First-principles data

With rev-vdW-DF2//r2SCAN+rVV10, we obtain for the reaction [C4H9S]* + HfCl4 → Cl* + [C4H9S]HfCl3 at a full inhibitor layer of butanethiol (bound by BuSH → C4H9S* + ½ H2; 5.7 per nm²) on clean Ir(111) surface (in-plane cell area 1.59 nm²) (remark: not checked against measurements) an energy of the adsorbed products relative to the separated reactants of 0.93 eV and an overall reaction energy, separated reactants to separated products of 1.47 eV.

With RPBE//r2SCAN+rVV10, we obtain for the reaction Ru(dmbd)(CO)3 → Ru(dmbd)(CO)2* + CO* (Ru(dmbd)(CO)3 = tricarbonyl(2,3-dimethylbutadiene)ruthenium) on bare NiAl(110) slab (in-plane cell area 0.92 nm²) (remark: not checked against measurements) a ΔE_rxn (separated reactants → adsorbed products, surface annealed) of 0.20 eV.

With optB88-vdW//r2SCAN+rVV10, we obtain for the reaction Hf(MeCp)2Me2 → C14H19Hf* + H* (by C-H scission; Hf(MeCp)2Me2 = dimethylbis(methylcyclopentadienyl)hafnium) at a full inhibitor layer of acetylacetone (enol) (bound by Hacac → C5H7O2* + ½ H2; 2.7 per nm²) on clean W(110) surface (in-plane cell area 1.48 nm²) (remark: not checked against measurements; a product has no bond to the surface, and might desorb) an energy of the adsorbed products relative to the separated reactants of 0.34 eV.

With HSE06-D3(BJ)//r2SCAN+rVV10, we obtain for the reaction O-H* + Hf(NMe2)4 → O-Hf(NMe2)3* + HNMe2 (Hf(NMe2)4 = tetrakis(dimethylamido)hafnium) at a full inhibitor layer of 1,2-ethanedithiol (bound by ethanedithiol + OH* → C2H5S2* + H2O; 3.3 per nm²) on amorphous HfO2 with 6.7 OH per nm² (1.19 nm² cell) (remark: not checked against measurements; a surface atom is drawn up, over an unknown barrier; one patch of a glass that a learned potential made) an energy of the adsorbed products relative to the separated reactants of -0.94 eV and an overall reaction energy, separated reactants to separated products of -0.17 eV.

With r2SCAN+rVV10, we obtain for the reaction aniline → NHPh* + H* (by N-H scission, on the surface's metal atoms) on bare cubic TaN(100), distorted (1.54 nm² cell) (remark: not checked against measurements; a structure isn't fully relaxed; the ideal slab's distortion is peculiar to this cell) an energy of the adsorbed products relative to the separated reactants of -2.45 eV.

Calculations on the reaction CH3O3S* + H2O → MeSO3H + OH* at a full inhibitor layer of methanesulfonic acid (bound by MeSO3H → CH3SO3* + ½ H2; 5.7 per nm²) on clean Ru(0001) surface (in-plane cell area 1.57 nm²) with optB88-vdW//r2SCAN+rVV10 (remark: r2SCAN+rVV10 missed its lab check on layers' densities and losses; the reference surface relaxed to a lower form) yield an energy of the adsorbed products relative to the separated reactants of 0.12 eV, an overall reaction energy, separated reactants to separated products of 1.34 eV and a reaction energy for desorption of the gaseous product of 1.21 eV.

Calculations on the reaction Ru(PhEt)(Et-chd·H)* + H2 → RuH(PhEt)(Et-chd·H)* + H* (with that H on an atom that held the fragment) on hydroxylated monoclinic ZrO2(-111), with 4.5 bridging OH per nm², carrying the product of O-H* + Ru(PhEt)(Et-chd) → O-Ru(PhEt)(Et-chd·H)* (in-plane cell area 1.33 nm²) with ωB97M-V//r2SCAN+rVV10 (remark: not checked against measurements; the reference surface relaxed to a lower form; the surface rearranged as it relaxed) yield a ΔE_rxn (separated reactants → adsorbed products, surface annealed) of -0.50 eV.

Calculations on the reaction C3H9OSi* + H2 → C3H10OSi + H* at a full inhibitor layer of (dimethylamino)trimethylsilane (bound by SiMe3(NMe2) + H* → SiC3H9* + C2H7N; 2.5 per nm²) on disordered RuO2 layer on Ru(0001), with 3.8 OH per nm² (a model of ruthenium's native oxide) (1.57 nm² cell) with optB88-vdW//r2SCAN+rVV10 (remark: r2SCAN+rVV10 missed its lab check on layers' densities and losses; its electronic state is in doubt; one patch of a glass that a learned potential made) yield an energy of the adsorbed products relative to the separated reactants of -0.56 eV, an overall reaction energy, separated reactants to separated products of 0.95 eV and a reaction energy for desorption of the gaseous product of 1.51 eV.

With optB88-vdW//r2SCAN+rVV10, we obtain for the reaction O-H* + Hf(NMe2)4 → O-Hf(NMe2)3* + HNMe2 (Hf(NMe2)4 = tetrakis(dimethylamido)hafnium) at a full inhibitor layer of butylphosphonic acid (bound by BuPO3H2 + OH* → PC4H10O3* + H2O; 3.4 per nm²), less one molecule per cell, on amorphous MoO₃ with 4.1 OH/nm² (model of the native oxide on Mo) (in-plane cell area 1.46 nm²) (remark: not checked against measurements; a structure isn't fully relaxed; its electronic state is in doubt; one patch of a glass that a learned potential made; the reference layer relaxed to a lower form) an energy of the adsorbed products relative to the separated reactants of -2.23 eV and an overall reaction energy, separated reactants to separated products of -2.02 eV.

Calculations on the reaction O-[C6H11]* + HfCl4 → O-HfCl3* + [C6H11]Cl* at a full inhibitor layer of 3-hexyne (bound by hexyne + H* → C6H11*; 2.8 per nm²), less one molecule per cell, on native oxide of Co metal (wurtzite CoO(0001) model, 5.7 bridging OH groups per nm²) (in-plane cell area 1.40 nm²) with HSE06-D3(BJ)//r2SCAN+rVV10 (remark: not checked against measurements; other bonds change too) yield an energy of the adsorbed products relative to the separated reactants of -1.72 eV.

With rev-vdW-DF2//r2SCAN+rVV10, we obtain for the reaction Ge-H* + SiCl4 → Ge-SiCl3* + HCl on Si0.5Ge0.5(100)-(2×1), with one H on each dimer atom (1.22 nm² cell) (remark: not checked against measurements; one random arrangement of the alloy; other bonds change too) an energy of the adsorbed products relative to the separated reactants of 0.06 eV, an overall reaction energy, separated reactants to separated products of 0.21 eV and a reaction energy for desorption of the gaseous product of 0.15 eV.

With HSE06-D3(BJ)//r2SCAN+rVV10, we obtain for the reaction N-H* + Ru(dmbd)(CO)3 → N-Ru(CO)3(dmbd·H)* (Ru(dmbd)(CO)3 = tricarbonyl(2,3-dimethylbutadiene)ruthenium) on Si(100)-(2×1), with one NH2 and one H on each dimer, and every NH2 on the same side of the row (1.18 nm² cell) (remark: not checked against measurements) an energy of the adsorbed products relative to the separated reactants of 0.53 eV.

With RPBE//r2SCAN+rVV10, we obtain for the reaction Ru(EtCp)2 → C14H17Ru* + H* (by C-H scission; Ru(EtCp)2 = bis(ethylcyclopentadienyl)ruthenium) on clean Cu(110) surface (in-plane cell area 1.08 nm²) (remark: not checked against measurements) an energy of the adsorbed products relative to the separated reactants of 1.29 eV.

With rev-vdW-DF2//r2SCAN+rVV10, we obtain for the reaction [C6H6N]H* + Hf(NMe2)4 → [C6H6N]Hf(NMe2)3* + HNMe2 (Hf(NMe2)4 = tetrakis(dimethylamido)hafnium) at a full inhibitor layer of aniline (bound by aniline → aniline*; 0.9 per nm²) on amorphous Al2O3 with 7.2 F per nm² (1.11 nm² cell) (remark: not checked against measurements; one patch of a glass that a learned potential made; the slab has a lower form) an energy of the adsorbed products relative to the separated reactants of -1.30 eV and an overall reaction energy, separated reactants to separated products of -0.48 eV.

Calculations on the reaction C2H3O2* + H2O → AcOH + OH* at a full inhibitor layer of acetic acid (bound by AcOH → C2H3O2* + ½ H2; 6.8 per nm²) on bare Co(0001) (1.47 nm² cell) with RPBE//r2SCAN+rVV10 (remark: r2SCAN+rVV10 missed its lab check on layers' densities and losses; other bonds change too) yield an overall reaction energy, separated reactants to separated products of -1.18 eV.

Calculations on the reaction 2 PC6H6O3* → PC6H6O2* + PC6H5O3* + HO* at a full inhibitor layer of phenylphosphonic acid (bound by PhPO3H2 → PC6H6O3* + ½ H2; 4.5 per nm²) on bare TiN(100) slab (in-plane cell area 1.78 nm²) with RPBE//r2SCAN+rVV10 (remark: r2SCAN+rVV10 missed its lab check on layers' densities and losses; other bonds change too; the products may lie far above their lowest places) yield a reaction energy with products adsorbed of 1.38 eV.